Calculated properties

compound & space group & method & result \\
\hline
Ba1 Cu2 Ge2 & No. 139 & GGA-PBEsol & ωln 9.9 meV; intrinsic London penetration depth 46 nm; superconducting coherence length in the clean limit 1101 nm; product λ⟨ω²⟩ of EPC constant and mean square phonon frequency 87 meV² \\
Au2 Se1 & No. 224 & r²SCAN & density ρ 9.26 g cm⁻³; formation energy ΔEcp relative to the most competing phases 91 meV/atom; cohesive energy 3.12 eV atom⁻¹ \\